(001) rutile HfO₂ surface, film thickness 8.0 Å by MACE-MPA-0+D3(BJ) (machine-learned potential) → surface energy 2.4 J m-2
LaRuNAs [P4/nmm], (100) surface, 6.1 Å film by r2SCAN+SOC (remark: doubtful: it includes the strain energy of another functional's geometry) → surface energy 1.5 J m-2
(11-20) GaSiO₃ surface [P-31m], film thickness 7.0 Å by WC (remark: doubtful: it includes the strain energy of another functional's geometry) → surface energy 1.3 J m-2
Mo-Rh-Ga compound MoRh₅Ga₄ [P4/mmm], (101) surface plane, film thickness 11.3 Å by PET-OMAD-S (machine-learned potential) → surface energy 2.1 J m-2
silver copper oxide AgCuO₂ [P2₁/c], (001) surface plane, film thickness 9.6 Å by r²SCAN → surface energy 1.1 J m-2
magnesium tungsten nitride Mg₃WN₃ [Cmcm], (001) surface plane, film thickness 8.9 Å by r²SCAN → surface energy 1.1 J m-2
Co4Pt5Cu [P4/mmm], (101) surface, 10.6 Å film by PET-OMat-S (machine-learned potential) → surface energy 2.0 J m-2
(100) ordered In₀.₅Ga₀.₅As surface [P-4m2], film thickness 18.7 Å by AM05 (remark: doubtful: it includes the strain energy of another functional's geometry) → surface energy 0.5 J m-2
(010) Hf₂N₂O surface [P2₁/m], film thickness 3.4 Å by GGA-PBEsol → surface energy 1.4 J m-2
platinum boride PtB [I4/mmm], (100) surface plane, film thickness 9.5 Å by HSE06 (remark: doubtful: it includes the strain energy of another functional's geometry) → surface energy 2.1 J m-2
niobium ruthenium germanide NbRu₃Ge₂ [P4/mmm], (101) surface plane, film thickness 8.6 Å by PET-OMAD-S (machine-learned potential) → surface energy 2.1 J m-2
hafnium niobium tungsten nitride HfNb₂WN₄ [P-6m2], (11-20) surface plane, film thickness 5.9 Å by r²SCAN → surface energy 2.3 J m-2
(11-20) Zr₄C₃P surface [R-3m], film thickness 5.1 Å by r²SCAN → surface energy 2.9 J m-2
Mo-Ru compound MoRu₂ [C2/m], (110) surface plane, film thickness 5.2 Å by r²SCAN → surface energy 3.1 J m-2
Y-Ni-Cu-Zn compound YNiCuZn [R3m], (11-20) surface plane, film thickness 8.3 Å by LDA (remark: doubtful: it includes the strain energy of another functional's geometry) → surface energy 1.6 J m-2
(11-20) TaHfSi₂C₄ surface [P3m1], film thickness 8.1 Å by rMS-RPBEl (remark: doubtful: it includes the strain energy of another functional's geometry) → surface energy 1.6 J m-2
(100) FeAsO₄ surface [Pmn2₁], film thickness 8.7 Å by MACE-MPA-0 (machine-learned potential) (remark: not the ground state) → surface energy 0.5 J m-2
Ir2AuZn3 [P4/mmm], (110) surface, 8.7 Å film by r²SCAN → surface energy 1.6 J m-2
Sr-Mg-Pt-Ga compound SrMgPtGa₂ [Imm2], (100) surface plane, film thickness 8.7 Å by MACE-MPA-0 (machine-learned potential) → surface energy 0.8 J m-2
Ag-Sn compound Ag₂Sn [I4/mmm], (100) surface plane, film thickness 3.6 Å by GGA-PBEsol → surface energy 0.8 J m-2
zinc-blende AlAs [F-43m], (110) surface, 8.0 Å film by TPSS → surface energy 0.7 J m-2
In2AlAsSb2 [I-4m2], (100) surface, 4.4 Å film by PBEsol+D3(BJ) (remark: doubtful: it includes the strain energy of another functional's geometry) → surface energy 0.7 J m-2
Co-Sn compound Co₃Sn₄ [R-3m], (0001) surface plane, film thickness 8.8 Å by optPBE-vdW (remark: doubtful: it includes the strain energy of another functional's geometry) → surface energy 0.7 J m-2
cesium silver selenide CsAgSe₄ [P2₁2₁2₁], (100) surface plane, film thickness 8.6 Å by PBEsol+D3(BJ) (remark: doubtful: it includes the strain energy of another functional's geometry) → surface energy 0.6 J m-2
lithium azide (LiN₃) [C2/m], (010) surface plane, film thickness 9.9 Å by HSE06 → surface energy 0.1 J m-2
(010) ordered In₀.₂Ga₀.₈As₀.₈Sb₀.₂ surface [Imm2], film thickness 8.3 Å by GGA-PBEsol → surface energy 0.6 J m-2
K3InBr4 [I4/mmm], (100) surface, 6.5 Å film by HSE06 → surface energy 0.1 J m-2
scandium platinum silicide ScPt₂Si₂ [P4/nmm], (100) surface plane, film thickness 9.7 Å by PET-OMat-S (machine-learned potential) → surface energy 1.3 J m-2
Ba-Pd-Ag-Zn compound BaPdAgZn [R3m], (11-20) surface plane, film thickness 6.7 Å by OFR2 (remark: doubtful: it includes the strain energy of another functional's geometry) → surface energy 0.8 J m-2
Ta-Mo compound Ta₂Mo [P4/nmm], (001) surface plane, film thickness 9.8 Å by SevenNet-l3i5 (machine-learned potential) → surface energy 2.3 J m-2
NbMnIrAl [F-43m], (110) surface, 8.6 Å film by HISS (remark: doubtful: it includes the strain energy of another functional's geometry) → surface energy 1.7 J m-2
Ta-Mo compound TaMo₆ [R-3], (11-20) surface plane, film thickness 11.8 Å by HSE06 (remark: doubtful: it includes the strain energy of another functional's geometry) → surface energy 3.5 J m-2